Computed values

Within r2SCAN, BNTi2 in Cmcm is found to have an energy relative to the most stable decomposition products of 22 meV per atom and a density of states at the Fermi level of 0.31 per eV per atom.

CuPF6 in R-3 was studied in r2SCAN+rVV10, where its energy relative to the most stable decomposition products equals 78 meV per atom.

Within r2SCAN, GeSi38BC39As in P1 is found to have an energy relative to the most stable decomposition products of 42 meV per atom.

Within r2SCAN+U, AuO6V2 in P-1 (remark: with spin-orbit coupling) is found to have an energy relative to the most stable decomposition products of 41 meV per atom.